Compound & Space group & Functional & Calculated smallest direct gap [eV] \\
\hline
TlGaSe2 & I4/mcm & HSE06 & 1.03 \\